Simulation summary

When ZrSiS (P4/nmm) is calculated with r2SCAN+rVV10, the elongation of the equilibrium crystal habit is 1, the flatness of the Wulff construction is 2.59, the surface area fraction of the dominant form on the equilibrium crystal shape is 54 %, the ⟨γ⟩_Wulff is 1.074 J/m^2, the formation energy of a 5-nanometer particle is -1.224 eV atom⁻¹ and the Wulff shape sphericity Ψ is 0.79. When Hg3Se2S (Imm2) is calculated with r2SCAN+rVV10, the elongation of the equilibrium crystal habit is 1.25, the flatness of the Wulff construction is 1.04, the surface area fraction of the dominant form on the equilibrium crystal shape is 40 %, the ⟨γ⟩_Wulff is 0.305 J/m^2, the formation energy of a 5-nanometer particle is -0.148 eV atom⁻¹ and the Wulff shape sphericity Ψ is 0.92. When Na2HgSe2 (I4/mmm) is calculated with r2SCAN+rVV10, the elongation of the equilibrium crystal habit is 1, the flatness of the Wulff construction is 1.21, the surface area fraction of the dominant form on the equilibrium crystal shape is 61 %, the ⟨γ⟩_Wulff is 0.23 J/m^2 and the formation energy of a 5-nanometer particle is -0.786 eV atom⁻¹. We ran r2SCAN+rVV10 on MgAl8 (I4/mmm) and found that its elongation of the equilibrium crystal habit is 1.06, its flatness of the Wulff construction is 1, its surface area fraction of the dominant form on the equilibrium crystal shape is 48 %, its ⟨γ⟩_Wulff is 1.076 J/m^2, its formation energy of a 5-nanometer particle is 0.159 eV atom⁻¹ and its Wulff shape sphericity Ψ is 0.95.